DFT results

[PET-OMat-S (machine-learned potential)] Na3Ag2Cl5 (space group C2/m, no. 12), under uniaxial strain of +1.5% in the [001] direction: energy relative to the unstrained cell = 0.471 meV/atom, uniaxial stress, positive in tension = 0.452 GPa
[DFT (PBE)] zinc-blende ZnS (space group F-43m), +3.6% shear strain between [001] and [110]: energy relative to the unstrained cell = 3.711 meV/atom, shear stress = 1.644 GPa
[GFN1-xTB (tight binding)] ordered Ge0.75Si0.25 (space group P63mc, no. 186), [0001], [1-100] shear strain component = +4.5%: energy relative to the unstrained cell = 4.563 meV/atom, shear stress = 1.357 GPa
[SevenNet-l3i5 (machine-learned potential)] L12 Ni3Fe, +1.6% equibiaxial strain in (110): energy relative to the unstrained cell = 6.320 meV/atom, mean in-plane stress, positive in tension = 5.655 GPa
[PET-OMat-S (machine-learned potential)] NaI (space group Fm-3m), +2.4% biaxial strain in the (110) plane, other dimensions held: energy relative to the unstrained cell = 4.521 meV/atom, mean in-plane stress, positive in tension = 0.771 GPa
[MACE-MPA-0 (machine-learned potential)] ZrNbN2 (space group P4/mmm), +3.6% biaxial strain in the (001) plane: energy relative to the unstrained cell = 46.04 meV/atom, mean in-plane stress, positive in tension = 15.81 GPa
[MACE-MPA-0 (machine-learned potential)] In2MnSnTe4 (space group I-42m), +1.6% biaxial strain in the (001) plane, other dimensions held: energy relative to the unstrained cell = 1.575 meV/atom, mean in-plane stress, positive in tension = 0.469 GPa
[PBE+D3(BJ)] Al3As2Sb (space group Imm2, no. 44), +2% equibiaxial strain in (001): energy relative to the unstrained cell = 5.755 meV/atom, mean in-plane stress, positive in tension = 1.827 GPa
[PBE+D3(BJ)] ordered In0.125Ga0.875Se0.5S0.5 (space group Cm, no. 8), under uniaxial strain of +2% in the [010] direction: energy relative to the unstrained cell = 2.273 meV/atom, uniaxial stress, positive in tension = 1.638 GPa
[PET-OMat-S (machine-learned potential)] InGa5N6 (space group R3, no. 146), +1.6% equibiaxial strain in (11-20): energy relative to the unstrained cell = 6.478 meV/atom, mean in-plane stress, positive in tension = 5.080 GPa
[revPBE] Mg2CdZnSe4 (space group Pm), -1% uniaxial strain along [100]: energy relative to the unstrained cell = 0.545 meV/atom, uniaxial stress, positive in tension = -0.616 GPa
[DFT (PBE)] LaAgPb5 (space group P4/mmm), -0.75% biaxial strain in the (001) plane (remark: doubtful): energy relative to the unstrained cell = 0.539 meV/atom
[DFT (PBEsol)] ordered Ge1.5Si1.5N4 (space group Pm, no. 6), -3% (001) biaxial strain, out-of-plane dimension fixed: energy relative to the unstrained cell = 32.32 meV/atom, mean in-plane stress, positive in tension = -15.60 GPa
[DFT (PBEsol)] TlScF4 (space group P4/mmm, no. 123), under uniaxial strain of +3% in the [001] direction: energy relative to the unstrained cell = 2.914 meV/atom, uniaxial stress, positive in tension = 1.840 GPa
[PET-OMAD-S+D3(BJ) (machine-learned potential)] Mo2SSe3 (space group P3m1), +3.6% uniaxial strain along [0001]: energy relative to the unstrained cell = 5.388 meV/atom, uniaxial stress, positive in tension = 2.397 GPa
[DFT (PBEsol)] Sn3Sb2 (space group Pn-3m, no. 224), +2% (001) biaxial strain, out-of-plane dimension fixed: energy relative to the unstrained cell = 6.781 meV/atom, mean in-plane stress, positive in tension = 1.533 GPa